DFT results

Formula; Space group; Case; Method; Computed Eg [eV]
Ga3AlN2P2; Cm; (010) surface, 7.0 Å film; LDA; 1.56
monoclinic CoHf2Ni3Si4; Cm; (010) surface plane, 3.7 Å thick layer; r²SCAN; 0.00